{"compound": "Sn4S7Te", "space_group": "Pm", "system": "neutral Sn vacancy (site 4 of 4), 24-atom cell, from the pure elements", "method": "optB86b-vdW", "remark": "doubtful: it includes the strain energy of another functional's geometry", "energy of formation [eV]": 3.2}
{"compound": "SrRh6SiAs3", "space_group": "P-6m2", "system": "neutral native Rh interstitial, 33 atoms per supercell, pure elements as reference", "method": "r²SCAN", "remark": "doubtful", "energy of formation [eV]": 4.3}
{"compound": "Ti2WIn", "space_group": "P4/mmm", "system": "neutral vacancy on the Ti sublattice, 32 atoms per supercell, pure elements as reference", "method": "r²SCAN", "energy of formation [eV]": 3.2}
{"compound": "Ca2Ir3ZnGa4", "space_group": "P-4m2", "system": "neutral C in an interstitial position, 30 atoms per supercell, pure elements as reference", "method": "HSE06", "remark": "doubtful: it includes the strain energy of another functional's geometry", "energy of formation [eV]": 1.8}
{"compound": "Mg3Zn5S5Te3", "space_group": "P3m1", "system": "neutral vacancy on the Zn sublattice (site 3 of 5), 48 atoms per supercell, pure elements as reference", "method": "r²SCAN", "energy of formation [eV]": 3.9}
{"compound": "K4CdCl6", "space_group": "R-3c", "system": "neutral Cd-on-K antisite (8-fold site), 44-atom cell, from the pure elements", "method": "HSE06", "remark": "doubtful: it includes the strain energy of another functional's geometry", "energy of formation [eV]": 3.7}
{"compound": "Sr2Au4AgZn3", "space_group": "P-4m2", "system": "neutral vacancy on the Au sublattice (site 3 of 3), 30 atoms per supercell, pure elements as reference", "method": "TM", "remark": "doubtful: it includes the strain energy of another functional's geometry", "energy of formation [eV]": 0.7}
{"compound": "Ti4TaV3Si8", "space_group": "Pmm2", "system": "neutral V-on-Ti antisite (site 4 of 4), 32-atom cell, from the pure elements", "method": "r²SCAN", "energy of formation [eV]": 0.4}
{"compound": "Ge3C2", "space_group": "Imm2", "system": "neutral vacancy on the C sublattice (site 2 of 2), 30-site supercell, μ_Ge at the Ge-rich limit", "method": "PBEsol", "remark": "doubtful: it relaxed to a cell whose proportions differ from the given one's by over 8%", "energy of formation [eV]": 2.5}
{"compound": "Ba2ZrPdO6", "space_group": "Fm-3m", "system": "neutral vacancy on the O sublattice, 40 atoms per supercell, pure elements as reference", "method": "N12", "energy of formation [eV]": 2.2}
{"compound": "KTiS2", "space_group": "R3m", "system": "neutral vacancy on the K sublattice, 28 atoms per supercell, pure elements as reference", "method": "HSE06", "remark": "doubtful: it includes the strain energy of another functional's geometry", "energy of formation [eV]": 0.3}
{"compound": "Sc3ZrSb2", "space_group": "P-4m2", "system": "neutral native Zr interstitial, 24 atoms per supercell, pure elements as reference", "method": "MACE-MPA-0 (machine-learned potential)", "remark": "doubtful: a label or description may not fit the structure that was computed", "energy of formation [eV]": 2.8}